Calculated properties

| compound | symmetry | theory | result |
|---|---|---|---|
| TlLiCs$_2$Cl$_6$ | #225 | r2SCAN+D4 | cell volume per atom 28.0 A^3/atom |
| ZnFr$_2$Te$_2$ | #72 | PET-MAD-S 1.6 (machine-learned potential) | min. optical phonon freq. at Γ (imag. as negative) 28.07 cm-1 |